DFT results

Ga3STe2 (P-3m1), 17% unlike-species pairs, P-3m1 ordering / LDA / theoretical energy gap 0.00 eV
silicon(IV) oxide (P6_522) / HSE06 / theoretical energy gap 7.36 eV [experimental value: SiO2 (quartz, P3121): band gap 9.0 eV (approximate)]
w-BN (P63mc), +1.5% biaxial strain in the (10-10) plane / GW (G0W0@PBE) / theoretical energy gap 6.74 eV [experimental value: unstrained BN (phase not stated): band gap 6.4 eV (300 K, indirect)]
AsGaIn3PSb2 (Pmm2), uniaxial strain ε = -3% along [001] / PBEsol0 / theoretical energy gap 0.92 eV
C40 chromium disilicide (P6_222) / LDA / theoretical energy gap 0.32 eV [experimental value: band gap 0.35 eV (C40, thermal gap, resistivity and Hall effect)]
HfO8Sn3 (Pm), uniaxial strain ε = -0.8% along [100] / PBE0 / theoretical energy gap 4.49 eV
Cd2SSe (P3m1) / GGA-PBEsol / theoretical energy gap 0.64 eV
SrCaHf2O6 (Imm2) / r²SCAN / theoretical energy gap 4.80 eV